HSE06 predicts that a neutral As vacancy in AgGeAsO5 [C2/c] (32-atom cell) (remark: doubtful) has a theoretical largest energy gap near the Fermi level of 1.244 eV.

PBEsol gives the (001) surface of ZrPdSn [Pnma] (11.8 Å film) an average distance from each atom to its closest neighbor of 2.743 Å, a slab thickness between the outermost nuclei of 10.62 Å and a shortest interatomic distance d$_{min}$ of 2.584 Å.

rMS-RPBEl predicts that a (110) slab of Hf$_4$MoPd [P4/mmm] (slab thickness = 9.4 Å) has a work function of 4.1 eV.

TASK gives a germanium dopant on a vanadium site (Ge$_{\mathrm{V}}$) (site 1 of 2) in InVO$_4$-I (1 in every 4 substituted) a net spin magnetic moment per cell of 1 μ_B and a maximum atom-resolved spin moment of 0.391 μ_B.

rev-vdW-DF2 gives In$_2$TaNbN$_4$ [P$\bar{6}$m2] (remark: doubtful: it includes the strain energy of another functional's geometry) a formation energy from the elements of -0.5 eV per atom.

N12-SX predicts that a (11$\bar{2}$0) slab of KYO$_2$ [P6$_3$/mmc] (slab thickness = 8.6 Å) has an EA of 1.0 eV.

PBEsol gives Mn$_2$FePtNi$_6$Pd$_2$ [P1] a mean density of states in a window of roughly ±0.4 eV centred on E$_F$ of 0.862 states/eV per atom, a spin polarization P close to the Fermi level of -11.09 %, a maximum atom-resolved spin moment of 3.425 μ_B and a ΔE$_{mix}$ vs. Cm Mn$_2$FePtNi$_8$ and Cm Mn$_2$FePtPd$_8$ of 32.00 meV/atom.

MACE-MPA-0 (machine-learned potential) predicts that a neutral Nb interstitial in Nb3C2 [R-3c] (40-atom cell, C-rich) has an E$_{form}$ of 7.0 eV.

HSE06 predicts that a gold dopant on a silver site (Au$_{\mathrm{Ag}}$) (site 2 of 3) in Ag$_2$Cu [P$\bar{3}$m1] (1 in every 24 substituted) has a substitutional energy of -0.2 eV.

PBEsol predicts that a (10$\bar{1}$1) slab of Zr$_{10}$Ga$_6$N [P$\bar{3}$1m] (slab thickness = 8.7 Å) has a mean density of states in a window of roughly ±0.2 eV centred on E$_F$ of 0.979 states/eV per atom.

r²SCAN gives the (100) surface of YIrSi3 [I4mm] (4.2 Å film) an average distance from each atom to its closest neighbor of 2.493 Å, a slab thickness between the outermost nuclei of 2.329 Å and a shortest interatomic distance d$_{min}$ of 2.371 Å.

r²SCAN gives a neutral tin-on-selenium antisite defect (Sn$_{\mathrm{Se}}$) (next to 2 Mn, 1 Sn and 1 Zn) in MnZnSnSe$_4$ [Imma] (28-site supercell, all Δμ = 0 relative to the elemental phases) an E$_{form}$ of 2.1 eV.

r²SCAN gives a germanium dopant on an antimony site (Ge$_{\mathrm{Sb}}$) in AgSbTe$_2$ [I4$_1$/amd] (1 in every 8 substituted) (remark: doubtful: the k-mesh, or the interpolation on it, may be too coarse) an a-axis lattice constant of 8.611 Å and a c-axis lattice parameter of 12.09 Å.

PBEsol predicts that a two-dimensional crystal of In$_6$Ga$_2$TeSe$_7$ (remark: doubtful) has an ionization potential of 5.8 eV.

HSE06 predicts that a neutral vacant rubidium site (Va$_{\mathrm{Rb}}$) in RbHS [R3m] (calculated in a cell of 36 atoms) has a maximum atom-resolved spin moment of 0.032 μ_B.

r²SCAN gives Ba4ScNb3O12 [Im-3m] a mean density of states in a window of roughly ±0.4 eV centred on E$_F$ of 0.252 states/eV per atom.

PET-OMAD-S (machine-learned potential) predicts that InAlTe$_2$ [R3m] has a volume per atom of 27 A^3/atom.

PBEsol gives CaTl$_2$I$_4$ [C2/m] an a-axis lattice constant of 14.66 Å, a b of 4.608 Å, a c-axis lattice parameter of 9.396 Å, a ρ$_{calc}$ of 5.688 g/cm³, an average distance from each atom to its closest neighbor of 3.172 Å and an angle between the a and c axes of the conventional cell of 118.4 degrees.

HISS predicts that a two-dimensional crystal of TaOI$_2$ [C2/m] (1-layer slab) (remark: doubtful) has a direction-averaged hole mass m$_h$ (harmonic mean) of 1.338 m₀.

rVV10 predicts that FeC$_6$N$_6$H$_8$O$_2$ [C2/m] has an a-axis lattice constant of 12.07 Å, a b of 7.451 Å and a c-axis lattice parameter of 6.367 Å.

r²SCAN predicts that a (110) slab of RuPt$_5$ [P4/mmm] (slab thickness = 5.8 Å) (remark: doubtful) has a mean density of states in a window of roughly ±0.2 eV centred on E$_F$ of 1.331 states/eV per atom.

r²SCAN predicts that a gallium dopant on a carbon site (Ga$_{\mathrm{C}}$) (site 1 of 2) in Y$_2$C$_3$N$_6$ [C2/m] (1 in every 9 substituted) has a net spin magnetic moment per cell of 1 μ_B and a maximum atom-resolved spin moment of 0.289 μ_B.

LDA gives a (11$\bar{2}$0) slab of MgBiO$_3$ [R$\bar{3}$] (slab thickness = 5.6 Å) an ionization potential of 6.8 eV.

r²SCAN gives a neutral vacant arsenic site (Va$_{\mathrm{As}}$) in AsP$_3$ [R3] (36-site supercell, μ_P at the P-rich limit) an E$_{form}$ of 2.6 eV.